At the PBEsol level, Ba3Ru2O7 [I4/mmm] (-1% uniaxial strain along [001]) shows a volume of 13.9 Å³/atom.

According to PBEsol, ZrCuSi2 [P4/nmm] has a volume of 15.1 Å³/atom.